| Compound | Space group | Theory | Result |
|---|---|---|---|
| Ba4BiScTi4O15 | Cmmm | HSE06 | computed energy gap 3.45 eV |
| Ca2Pt6Si | C2/m | r2SCAN | stiffness coefficient c46 -3.5 GPa |
| CuCoMnSe3 | P2_1/m | r2SCAN+rVV10 | selenium 4p occupation number per atom 4.6; centroid of the occupied Se 4p PDOS (EF = 0) -3.32 eV |
| SrPt2Sn2 | P4/nmm | r2SCAN | L* (CIELAB colour) 84; redness (a*) -3; CIE 1976 b* coordinate 12; C* 12 |
| ZrTaGa | Fmmm | r2SCAN | N(EF) including spin-orbit coupling 0.42 per eV per atom |
| Sc4PdPt2Ag | R-3m | r2SCAN | orbital-resolved DOS at EF for Sc 3d (eV⁻¹ per Sc atom) 0.59; orbital-resolved DOS at EF for Pd 4d (eV⁻¹ per Pd atom) 0.25; orbital-resolved DOS at EF for Pt 5d (eV⁻¹ per Pt atom) 0.19; orbital-resolved DOS at EF for Ag 4d (eV⁻¹ per Ag atom) 0.056 |
| TlLaCdBr6 | P-31c | r2SCAN+rVV10 | Vzz(Cd) -0.78 ×10²¹ V/m²; Cd quadrupolar asymmetry parameter ηQ 0.00; Vzz(Br) -11.6 ×10²¹ V/m²; Br quadrupolar asymmetry parameter ηQ 1; magnitude of e²qQ/h at the Br site 86.7 MHz; highest Br NQR frequency 50.0 MHz |
| TiNi9Sb2 | P4/mmm | r2SCAN | Vzz(Ti) 1.11 ×10²¹ V/m²; Ti quadrupolar asymmetry parameter ηQ 0.00; magnitude of e²qQ/h at the Ti site 6.64 MHz; highest Ti NQR frequency 1.42 MHz; Vzz(Sb) 2.54 ×10²¹ V/m²; Sb quadrupolar asymmetry parameter ηQ 0.00 |
| C12H16Cl3N8Ru | C2/c | r2SCAN+rVV10 | mean net atomic charge of Ru from Bader analysis 1.41 e; mean net atomic charge of C from Bader analysis 0.63 e; mean net atomic charge of N from Bader analysis -1.32 e; mean net atomic charge of H from Bader analysis 0.22 e; mean net atomic charge of Cl from Bader analysis -0.64 e |
| KSb4F13 | I-4 | r2SCAN | K0 23 GPa |
| In4GeSb2Te | I-42m | r2SCAN+rVV10 | mean net atomic charge of In from Bader analysis 0.57 e; mean net atomic charge of Ge from Bader analysis -0.49 e; mean net atomic charge of Sb from Bader analysis -0.55 e; mean net atomic charge of Te from Bader analysis -0.67 e |
| ZnV2O2F8 | P-1 | r2SCAN+rVV10 | mean atoms-in-molecules (AIM) basin volume for Zn 8.3 Å^3; mean atoms-in-molecules (AIM) basin volume for V 6.4 Å^3; mean atoms-in-molecules (AIM) basin volume for O 17.6 Å^3; mean atoms-in-molecules (AIM) basin volume for F 13.5 Å^3 |
| Li10B14O25Br2 | F23 | r2SCAN + SOC | valence-band spin-splitting energy 37 meV; valence-band spin-splitting strength αv 0.13 eV Å; magnitude of the conduction-band spin splitting 0.00 meV |
| Pt2Sn5 | R-3m | r2SCAN | abs. cross section per particle volume (small sphere in water, 400–700 nm) 11 μm²/μm³; abs. cross section per particle volume (small sphere in water, 700–1350 nm) 3.7 μm²/μm³ |
| Ta2FePt6 | C2/m | r2SCAN | mean atoms-in-molecules (AIM) basin volume for Ta 11.9 Å^3; mean atoms-in-molecules (AIM) basin volume for Fe 10.5 Å^3; mean atoms-in-molecules (AIM) basin volume for Pt 17.3 Å^3 |
| CuCd(SeO3)2 | P2_1/c | r2SCAN+U | ΔE_hull 0.0 meV atom⁻¹; volumetric mass density 5.00 g/cm3 |
| Nb2O5 | P1 | r2SCAN | NN Nb–O separation 1.75 Å |
| HfAs2 | I4/mcm | r2SCAN | orbital-resolved DOS at EF for Hf 5d (eV⁻¹ per Hf atom) 0.23; orbital-resolved DOS at EF for As 4s (eV⁻¹ per As atom) 0.005; orbital-resolved DOS at EF for As 4p (eV⁻¹ per As atom) 0.084 |
| SrCaSn(PO4)2 | P21/m | HSE06 | computed energy gap 5.60 eV |
| TlNi2S3 | R-3m | r2SCAN | atomic volume 19.5 Å^3/atom |
| PdReCl6 | C2/m | r2SCAN+rVV10 | magnitude of the Re spin magnetic moment with spin-orbit coupling 1.68 Bohr magnetons |
| ZrSe | P6_3/mmc | HSE06 | computed energy gap 0.00 eV |
| CsTaBr6 | F-43m | r2SCAN+rVV10 | NN Ta–Br separation 2.52 Å; NN Cs–Br separation 3.74 Å |
| Rb3TbHo2Se6 | C2/m | r2SCAN+rVV10 shifted to the HSE06 gap | long-wavelength refractive index 2.27; ion-clamped dielectric constant 5.14; index of refraction at 589 nm 2.41; birefringence Δn at long wavelengths 0.105; birefringence at a wavelength of 589 nm 0.144; Abbe number Vd 11 |